{"formula": "triclinic CaFe2NpO6", "sg": "P1, #1", "xc": "r²SCAN+U", "site moments (Np) [μB]": 1.11}